Simulation summary

Task: estimate the HSE12 result for Ta5Mo4 [I4/mmm, tetragonal].
Answer: calculated band gap 0.0 eV

Task: estimate the DFT-r2SCAN result for substitutional indium on the scandium site in Sc2BiSe [R-3m, rhombohedral] (1 in 14).
Answer: lattice constant a 4.094 Å, lattice constant c 20.01 Å, mean distance from the doped site to its 6 nearest neighbours 3.064 Å and change in volume per atom 2.786 %

Q: What does DFT (LDA) give for a CoPTe(010) slab [P2_1/c, monoclinic] (14.4 Å film)?
A: The calculated band gap is 0.0 eV.

Task: estimate the DFT-PBEsol result for Nb5Mo3 [P4/mmm, tetragonal].
Answer: calculated band gap 0.0 eV